First-principles data

| crystal | symmetry | system | functional | remark | result |
|---|---|---|---|---|---|
| MoSi2 | I4/mmm | Co in solid solution, chemical potentials bounded by the elemental phases or spontaneous vacancy formation, competing compounds not considered | optB86b-vdW on r2SCAN geometries | not checked against measurements; may not be converged with the cell's size; this route is in doubt | equilibrium activation energy of diffusion as an interstitial, from its most stable site (Mo-rich) 3.83 eV; equilibrium activation energy of diffusion as an interstitial, from its most stable site (Si-rich) 4.79 eV |
| Si vacancy with added H near the interface of pseudomorphic Si0.5Ge0.5 on Si(001) | - | distance from interface 1 into the Si: 3.4 Å | HSE06 | one site in one model | net spin moment (charge state -1) 0.00 μB; length of the H atom's shortest bond, to Si (charge state -1) 1.489 Å; intrinsic atomic orbital (IAO) charge of the H atom (charge state -1) -0.09 e |
| amorphous gallium-zinc oxide (2:1 Ga:Zn) | - | H atom (of a hydroxyl; nearest O at 0.979 and 2.10 Å; its O has Ga at 1.87 Å (which has 4 O), Zn at 2.06 Å (4 O), Ga at 2.32 Å (6 O)) at an O vacancy holding two H (charge +2; as one H on metal and a hydroxyl; the missing O was bonded to 2 Ga and 1 Zn; nearest metals Ga at 1.7 Å, Zn at 2.0 Å, Ga at 2.5 Å, Zn at 2.9 Å and Ga at 3.1 Å) | HSE06 on r2SCAN geometries | such values missed their lab check, which had only other elements; a learned potential made the glass; includes a lasting rearrangement of the glass | quadrupole coupling C_Q of ²H 0.256 MHz; field-gradient asymmetry η 0.02 |
| Ru(0001) (clean surface) | - | F atom (in F3S; bonded to S; F-S 1.63 Å; one of 2 alike) of reacted SF4 (split into F3S (on Ru) and F (on Ru)), θ = 0.99 nm⁻² | PBEsol ΔSCF on r2SCAN+rVV10 geometries | not checked against measurements; other products may be lower | core-level F 1s binding-energy shift (relative to F bonded to S in gaseous SF4, a mean over 4 such atoms, after adding the adsorbate-free surface's work function) -3.98 eV |
| HfSiO4 | I41/amd | Y(Hf)-F(O) associate, charge +1, spin 1/2, about Cs symmetry, nucleus: O with 1 Si at 1.63 Å and 2 Hf at 2.13 to 2.25 Å, 2.72 Å from the atom with the most spin, mean of 2 alike | HSE06 | - | isotropic ¹⁷O hyperfine coupling a -4.62 MHz; axial ¹⁷O hyperfine coupling b (A∥ = a + 2b) -6.84 MHz; quadrupole coupling eQVzz/h of ¹⁷O -2.49 MHz; field-gradient asymmetry η 0.77; net spin on the atom (in its Voronoi cell) 0.037 electrons; net s spin on the atom (in its PAW sphere) 0.001 electrons |
| layered h-ZnO (constrained flat) with 4.17 cat.% Na and charge-compensating oxygen vacancies (2.08% of O sites) | - | zero pressure, one Zn46Na2O47 SQS | r2SCAN+rVV10 | - | mean Bader charge of Zn 1.30 e; mean Bader charge of Na 0.85 e; mean Bader charge of O -1.31 e |
| the reaction HCN* → CH* + N* on Si-terminated NbSi2(10-12) precovered with 3.9 Cl per nm² | - | 1.53 nm² cell | rev-vdW-DF2 | this method missed its lab check on clean surfaces' barriers; the barrier may be far too high, as the path may not begin at the reactant's lowest pose | activation barrier from the adsorbed reactant 1.18 eV; reverse activation barrier from the separately adsorbed products 2.20 eV; energy of the transition state less that on the clean surface, both relative to the gas 0.30 eV |
| aminated m-HfO2(001) with 3.8 bridging NH2/nm² and 3.8 bridging OH/nm² | - | surface Hf atom (bonded to 5 O and N, and to O of the adsorbate; 1.2 Å below the adsorbate-free surface's top heavy atom) beside intact adsorbed iPrOH, θ = 0.95 nm⁻² | r2SCAN ΔSCF on r2SCAN+rVV10 geometries | its lab check passed, but had no case like this; the surface is metastable, as it has a lower form; less sure for a transition metal in a compound | core-level Hf 4f7/2 binding-energy shift (relative to the substrate's own line) -0.15 eV; initial-state part of the Hf 4f7/2 shift (relative to the substrate's own line) -0.29 eV; final-state (screening) part of the Hf 4f7/2 shift (relative to the substrate's own line) 0.14 eV |
| zinc-blende BP | F-43m | Al(i), q = +2, S = 1/2, n_def = 1 × 10²⁰ cm⁻³, no scattering by free electrons or holes | r2SCAN + T-matrix and Boltzmann transport | this method missed its lab check on dopants that give free carriers; leaves out scattering by the defect's spin or reorientation; the force constants are rough; sensitive to a small gap between the defect's levels | lattice thermal conductivity at 200 K 371 W/(m K); lattice thermal conductivity at 400 K 165 W/(m K); lattice thermal conductivity at 600 K 115 W/(m K) |
| β-Si3N4(0001) covered with NH2 (6.0 nm⁻²) and NH (6.0 nm⁻²) | - | band of the antisymmetric N-H stretch of NH2 bonded to Hf (the lower in wavenumber of 2 such; one mode per cell) at the reacting site after the step N-H* + N-Hf(NH2)3* → (N)2Hf(NH2)2* + NH3 (earlier: HfCl4 binds at N-H and loses Cl as HCl, then NH3 replaces the grafted group's Cl with NH2, releasing HCl (three times)), cell area 1.5 nm² | rev-vdW-DF2 | not checked against measurements; the product may have lower forms | infrared intensity (per cell, field normal to the surface) 0.0 km/mol |
| a shorted capacitor of wurtzite Al0.67Sc0.33N (0001) between Ti-ended TiN(111) electrodes | - | 8 cation planes thick, ordered alloy with zigzag chains of the rarer cation, rock-salt TiN strained to fit the film, abrupt single-domain model, with 1/3 H added for each outermost cation at its top interface, polarized away from the top interface | RPBE on r2SCAN+rVV10 geometries | not checked against measurements; the electrode is strained by up to 5.6%; includes any change in the interface's reconstruction | energy change from the stoichiometric interface (relative to H2 at 0 K, uncorrected) -0.06 eV per H added |
| the reaction Al(N(CH3)2)Cl* → AlCl* + N(CH3)2* on Al-terminated NiAl(100) | - | - | rev-vdW-DF2 | this method missed its lab check | activation barrier from the adsorbed reactant 0.85 eV |
| a free-standing (001) film of 6 cation layers cut from monoclinic (P21/c) ZrO2 | - | 2×1 cell, bare, doped with 2 Gd for Zr and 1 O vacancy per 54 Å² cell, dopants in the middle layers | LDA on r2SCAN+rVV10 geometries | not checked against measurements; includes the doped film's leaving its phase | solution energy (taking up bixbyite Gd2O3 and giving off monoclinic ZrO2) -0.034 eV per Gd; magnitude of the change on doping in the vacuum-level step 0.03 eV |
| GaAs(110) fully covered with Ga-OH and As-H groups (one OH per top Ga, one H per top As) | - | W atom (in F5W; bonded to 5 F, and to O of the surface) of the adsorbed product of the step O-H* + WF6 → O-WF5* + HF, θ = 0.74 nm⁻² | r2SCAN+rVV10 | the surface is metastable, as it has a lower form; the product may have lower forms | shortest bond length W-F 1.84 Å; longest bond length W-F 1.89 Å; bond length W-O (to the surface) 1.79 Å; height above the adsorbate-free surface's top heavy atom 1.6 Å |
| unmodified cobalt (0001) | - | ordered monolayer of the carboxylic acid C13H10O2 (R-COOH → RCOO* + ½ H2, R = biphenyl-4-yl), coverage 4.76 molecules nm⁻², 2 per surface cell | optB88-vdW on rev-vdW-DF2 geometries | this kind of calculation missed its lab check; such changes were mostly too negative; noisy by about 0.05 eV | change in work function on coating -1.78 eV |
| gas-phase ion-pair formation e⁻ + SiCl2(NHtBu) → SiCl(NHtBu)⁺ + Cl⁻ + e⁻ | - | - | CCSD(T)//ωB97X-D3(BJ) | not checked against measurements | thermochemical threshold energy at 0 K 7.60 eV |